{"formula": "amorphous SiO2 with 4.1 F per nm²", "case": "reaction Hf(NEtMe)4 → Hf(NEtMe)3* + NEtMe* (opening one of the surface's Si-O bonds; Hf(NEtMe)4 = tetrakis(ethylmethylamido)hafnium), 1.45 nm² cell", "xc": "r2SCAN+rVV10", "remark": "one patch of a glass that a learned potential made; the slab has a lower form", "Bader charge of the reacting Si atom at the transition state [e]": 3.30, "Bader charge of the reacting O atom at the transition state [e]": -1.58, "Bader charge of the reacting Hf atom at the transition state [e]": 2.46, "Bader charge of the reacting N atom at the transition state [e]": -1.50}